| Crystal | Space group | Method | Result |
|---|---|---|---|
| Mg2 Zn1 Zr2 | I4/mmm | r²SCAN | resistivity times mean free path along worst axis 80.4 ×10⁻¹⁶ Ω m² |
| Ge4 Ni1 Sr2 Zn3 | P-4m2 | r²SCAN | resistivity times mean free path along worst axis 37.3 ×10⁻¹⁶ Ω m² |
| LaSc | Cmcm | r²SCAN | resistivity times mean free path along worst axis 101 ×10⁻¹⁶ Ω m² |
| Fe1 Ga3 Ge2 Hf3 | P-62m | r²SCAN | resistivity times mean free path along worst axis 27.7 ×10⁻¹⁶ Ω m² |
| Eu3 Mn1 O6 | R-3 | r2SCAN+U | resistivity times mean free path along worst axis 166 ×10⁻¹⁶ Ω m²; spin polarisation of current 100 % |
| Ba2In7Ge | P-4m2 | r²SCAN | resistivity times mean free path along worst axis 144 ×10⁻¹⁶ Ω m² |
| S1 Sb1 Y3 | Cmcm | r2SCAN+rVV10 | resistivity times mean free path along worst axis 46.2 ×10⁻¹⁶ Ω m²; spin polarisation of current 26 % |
| Au2 Gd1 Li1 | P6_3/mmc | r²SCAN | resistivity times mean free path along worst axis 20.3 ×10⁻¹⁶ Ω m² |
| YAgGa | P-6m2 | r²SCAN | resistivity times mean free path along worst axis 29.4 ×10⁻¹⁶ Ω m² |
| Co3 Ge4 Mn1 Y2 | P-4m2 | r²SCAN | resistivity times mean free path along worst axis 86.3 ×10⁻¹⁶ Ω m² |
| Ag2In2Bi | P4/mbm | r²SCAN | resistivity times mean free path along worst axis 14.6 ×10⁻¹⁶ Ω m² |
| Ge3 S1 Sc8 Te4 | R-3m | r²SCAN | resistivity times mean free path along worst axis 35.0 ×10⁻¹⁶ Ω m² |
| La2 Mg2 Y1 | Cmmm | r²SCAN | resistivity times mean free path along worst axis 30.7 ×10⁻¹⁶ Ω m² |
| AmMgH4 | Cmc21 | r²SCAN | resistivity times mean free path along worst axis 322 ×10⁻¹⁶ Ω m²; spin polarisation of current 100 % |
| Pt2 Rh1 Ta1 | P4/mmm | r²SCAN | resistivity times mean free path along worst axis 42.7 ×10⁻¹⁶ Ω m² |
| Ho2Ru3Ge5 | Ibam | r²SCAN | resistivity times mean free path along worst axis 223 ×10⁻¹⁶ Ω m² |
| EuGa | C2/m | r²SCAN | resistivity times mean free path along worst axis 50.9 ×10⁻¹⁶ Ω m² |
| C3 Cr1 La3 | Cmcm | r²SCAN | resistivity times mean free path along worst axis 53.9 ×10⁻¹⁶ Ω m² |
| C2 Ca1 Cr1 Fe1 | I-4m2 | r²SCAN | resistivity times mean free path along worst axis 66.1 ×10⁻¹⁶ Ω m² |
| Ba1 Pd1 Sc1 Se3 | Pnma | r2SCAN+rVV10 | resistivity times mean free path along worst axis 739 ×10⁻¹⁶ Ω m² |
| Au1 Cu6 Pd5 | Cmmm | r²SCAN | resistivity times mean free path along worst axis 13.3 ×10⁻¹⁶ Ω m² |
| Ba2 Bi6 Zn1 | C2/m | r2SCAN+rVV10 | resistivity times mean free path along worst axis 30.8 ×10⁻¹⁶ Ω m² |
| Bi3 Ca1 Pd1 | Amm2 | r2SCAN+rVV10 | resistivity times mean free path along worst axis 42.7 ×10⁻¹⁶ Ω m² |
| HfNbTe4 | P-3m1 | r2SCAN+rVV10 | resistivity times mean free path along worst axis 482 ×10⁻¹⁶ Ω m²; spin polarisation of current -19 % |
| In3 Sb1 | Pmmm | r2SCAN+rVV10 | resistivity times mean free path along worst axis 15.2 ×10⁻¹⁶ Ω m² |
| LaNiCuGaSn | P4/nmm | r²SCAN | resistivity times mean free path along worst axis 34.2 ×10⁻¹⁶ Ω m² |
| Na1 O6 Pd1 Ra3 | R-3c | r²SCAN | resistivity times mean free path along worst axis 80.9 ×10⁻¹⁶ Ω m²; spin polarisation of current -100 % |
| Al1 Cu1 In1 | P4/nmm | r²SCAN | resistivity times mean free path along worst axis 12.2 ×10⁻¹⁶ Ω m² |
| Al1 Ba3 | Pnma | r²SCAN | resistivity times mean free path along worst axis 230 ×10⁻¹⁶ Ω m²; spin polarisation of current -89 % |
| CoZn2Ga | Pmmn | r²SCAN | resistivity times mean free path along worst axis 20.7 ×10⁻¹⁶ Ω m² |
| Ba2 In1 Rh1 | Amm2 | r²SCAN | resistivity times mean free path along worst axis 66.1 ×10⁻¹⁶ Ω m² |
| Pd9 V2 Zr1 | R-3m | r²SCAN | resistivity times mean free path along worst axis 41.6 ×10⁻¹⁶ Ω m² |